Computed values

formula, space group, theory, result
alpha-CuAlCl4, -, r²SCAN, electron Frohlich coupling 1.96; electron polaron binding 51 meV; electron polaron mass 0.60 m_e; hole Frohlich coupling 5.96; mean longitudinal polar phonon 26 meV
Ba2HoSbO6, Fm-3m, r²SCAN, electron Frohlich coupling 2.08; electron polaron binding 119 meV; electron polaron mass 0.59 m_e; hole Frohlich coupling 4.71; hole polaron binding 280 meV; hole polaron mass 8.0 m_e
HgCd2S3, "Cc, #9", r2SCAN+rVV10 and r2SCAN, electron Frohlich coupling 0.524; electron polaron binding 15 meV; electron polaron mass 0.12 m_e; hole Frohlich coupling 1.34; hole polaron binding 38 meV; hole polaron mass 1.0 m_e
Bi3B5O12, "Pnma, #62", r2SCAN+rVV10 and r2SCAN, electron Frohlich coupling 4.33; electron polaron binding 236 meV; mean longitudinal polar phonon 51 meV
CH2HgN5, P21/c, r2SCAN+rVV10 and r2SCAN, electron Frohlich coupling 3.19; electron polaron binding 88 meV; electron polaron mass 1.5 m_e; hole Frohlich coupling 4.10; hole polaron binding 117 meV; mean longitudinal polar phonon 27 meV
ScInS3, "Cmc21, #36", r2SCAN+rVV10 and r2SCAN, electron Frohlich coupling 1.80; electron polaron binding 75 meV; electron polaron mass 2.0 m_e; hole Frohlich coupling 1.32; hole polaron binding 57 meV; hole polaron mass 0.94 m_e
CuGaSnSe4, "I-4, #82", r2SCAN+rVV10 and r2SCAN, electron Frohlich coupling 0.199; electron polaron binding 5.2 meV; electron polaron mass 0.13 m_e; hole Frohlich coupling 0.512; hole polaron binding 13 meV; hole polaron mass 1.0 m_e
TlSb4F13, "I-4, #82", r²SCAN, electron Frohlich coupling 9.01; hole Frohlich coupling 19.5; mean longitudinal polar phonon 28 meV
SrCaLaBiO6, "Pc, #7", r²SCAN, electron Frohlich coupling 2.90; electron polaron binding 163 meV; electron polaron mass 1.6 m_e; mean longitudinal polar phonon 54 meV
SrZn2F6, "C2/m, #12", r²SCAN, electron Frohlich coupling 4.59; electron polaron binding 205 meV; electron polaron mass 1.8 m_e; hole Frohlich coupling 16.9; mean longitudinal polar phonon 42 meV
Al11O15N, "P1, #1", r²SCAN, electron Frohlich coupling 1.56; electron polaron binding 162 meV; electron polaron mass 0.53 m_e; mean longitudinal polar phonon 102 meV
SrGeO3, "C2/c, #15", r²SCAN, electron Frohlich coupling 2.50; electron polaron binding 130 meV; electron polaron mass 0.70 m_e; hole Frohlich coupling 6.89; mean longitudinal polar phonon 50 meV
AlF3, "Cmcm, #63", r²SCAN, electron Frohlich coupling 3.19; electron polaron binding 266 meV; electron polaron mass 1.2 m_e; hole Frohlich coupling 9.47; mean longitudinal polar phonon 80 meV
MgBeS2, "I-42d, #122", r²SCAN, electron Frohlich coupling 0.864; electron polaron binding 55 meV; electron polaron mass 0.48 m_e; hole Frohlich coupling 1.48; hole polaron binding 94 meV; mean longitudinal polar phonon 63 meV
Sr5Ca3Si4, "Pm, #6", r²SCAN, electron Frohlich coupling 0.514; electron polaron binding 14 meV; electron polaron mass 0.28 m_e; hole Frohlich coupling 0.946; hole polaron binding 26 meV; hole polaron mass 0.93 m_e
HfTi2Pd4Sb4, "I-42m, #121", r²SCAN, electron Frohlich coupling 0.269; electron polaron binding 7.0 meV; hole Frohlich coupling 0.173; hole polaron binding 4.5 meV; hole polaron mass 0.73 m_e; mean longitudinal polar phonon 26 meV